Simulation summary

BeCdGe2As4 (space group I-4), Sb substituting for Ge (site 1 of 2), 1 in 10
functional: r2SCAN
remark: doubtful: the moment doesn't fit the electron count, so bands are partly filled on this k-mesh
theoretical largest E_g near the Fermi energy: 0.328 eV
theoretical electronic gap between occupied and empty levels: 0.000 eV

SrV3O7 (space group Pmmn), Cl substituting for O (2-fold site), 3.57% Cl
functional: LDA+U
theoretical largest E_g near the Fermi energy: 1.696 eV
theoretical electronic gap between occupied and empty levels: 1.696 eV

trigonal InSiTe3 (space group P-31m), Ru substitutional on In, 1 in 6
functional: DD-PBE0
remark: doubtful: the step to a band edge, which was taken from another method's bands, may not hold here
theoretical largest E_g near the Fermi energy: 0.347 eV

triclinic ordered GaAs0.5Sb0.5 (space group P1), In substitutional on Ga (site 8 of 8), 1 in 16
functional: HSE06
theoretical largest E_g near the Fermi energy: 0.625 eV
theoretical electronic gap between occupied and empty levels: 0.625 eV
experimental value: undoped GaAs0.5Sb0.5 (alloy, F-43m): band gap 0.81 eV

orthorhombic CsAuTe (cesium gold telluride) (space group Pmma)
functional: evGW0@PBEsol
theoretical largest E_g near the Fermi energy: 2.013 eV
theoretical electronic gap between occupied and empty levels: 2.013 eV

triclinic Na3LiWO5 (sodium lithium tungsten oxide) (space group P-1)
functional: DD-PBE0
theoretical largest E_g near the Fermi energy: 6.531 eV
theoretical electronic gap between occupied and empty levels: 6.531 eV

cubic AcSCl (space group F-43m), Br substitutional on Cl, 1 in 16
functional: HSE06
theoretical largest E_g near the Fermi energy: 4.644 eV
theoretical electronic gap between occupied and empty levels: 4.644 eV

tetragonal Na2CdTiO4 (sodium cadmium titanium oxide) (space group I-4), N substitutional on O, 1 in 16
functional: r2SCAN
theoretical largest E_g near the Fermi energy: 1.319 eV
theoretical electronic gap between occupied and empty levels: 1.319 eV